- monoclinic InGa3Al2Sb6 (Cm, No. 8), uniaxial ε_[010] = -2.4%, ε⊥ = 0: GGA-PBEsol strain energy Es 5.330 meV/atom, uniaxial stress (tension positive) -2.369 GPa
- Lu2ScInN4 (I-4m2), -2.25% biaxial strain in the (110) plane, other dimensions held: MACE-MPA-0 (machine-learned potential) strain energy Es 20.58 meV/atom, mean in-plane stress σ∥ (positive = tensile) -12.15 GPa
- Co3Ni4Cu3 (P3m1), -2% biaxial strain in the (0001) plane: MACE-MPA-0 (machine-learned potential) strain energy Es 11.76 meV/atom, mean in-plane stress σ∥ (positive = tensile) -8.904 GPa
- tetragonal Pb3SnSe4 (P4/mmm, No. 123), uniaxially strained by +2.4% along [110]: GGA-PBEsol (remark: doubtful: it includes the strain energy of another functional's geometry) strain energy Es 16.02 meV/atom
- HfZrO4 (P21/m), -0.5% uniaxial strain along [100]: GGA-PBEsol strain energy Es 0.343 meV/atom, uniaxial stress (tension positive) -1.590 GPa
- tetragonal FePd6Au (P4/mmm, No. 123), (110)-plane biaxial strain: +1%: MACE-MPA-0 (machine-learned potential) strain energy Es 2.571 meV/atom, mean in-plane stress σ∥ (positive = tensile) 2.647 GPa
- tetragonal BaPbTiSnO6 (P42/mmc, No. 131), uniaxial ε_[001] = -2.4%, ε⊥ = 0: GGA-PBE strain energy Es 7.326 meV/atom, uniaxial stress (tension positive) -7.133 GPa
- orthorhombic CdAs (Pbca, No. 61), (001)-plane biaxial strain: +0.8%: GGA-PBEsol strain energy Es 0.758 meV/atom, mean in-plane stress σ∥ (positive = tensile) 0.810 GPa
- monoclinic YSc3InN5 (Cm, No. 8), uniaxially strained by +2.4% along [010]: PET-OMat-S+D3(BJ) (machine-learned potential) strain energy Es 6.749 meV/atom, uniaxial stress (tension positive) 7.325 GPa
- InGaO3 (R32), -2.25% biaxial strain in the (10-10) plane, other dimensions held: GGA-PBE strain energy Es 15.32 meV/atom, mean in-plane stress σ∥ (positive = tensile) -9.397 GPa
- BaCdSb2 (I4/mmm), -1.5% biaxial strain in the (001) plane: GGA-PBEsol strain energy Es 4.210 meV/atom, mean in-plane stress σ∥ (positive = tensile) -1.475 GPa
- trigonal GaAl5N6 (P31m, No. 157), (11-20)-plane biaxial strain: -2%: GGA-PBE strain energy Es 10.98 meV/atom, mean in-plane stress σ∥ (positive = tensile) -8.143 GPa
- MgZn3O4 (P-4m2), +1.5% uniaxial strain along [110]: GGA-PBEsol strain energy Es 0.484 meV/atom, uniaxial stress (tension positive) 0.924 GPa
- orthorhombic ScTaO4 (Cmc21, No. 36), uniaxially strained by -1.5% along [010]: GGA-PBEsol strain energy Es 0.731 meV/atom, uniaxial stress (tension positive) -1.119 GPa
- NaBiTi2O6 (P4mm), +1% biaxial strain in the (001) plane: SevenNet-l3i5+D3(BJ) (machine-learned potential) strain energy Es 0.931 meV/atom, mean in-plane stress σ∥ (positive = tensile) 1.283 GPa
- tetragonal ScHf3Al12 (P4mm, No. 99), uniaxially strained by -3% along [001]: SevenNet-l3i5 (machine-learned potential) strain energy Es 4.804 meV/atom, uniaxial stress (tension positive) -2.918 GPa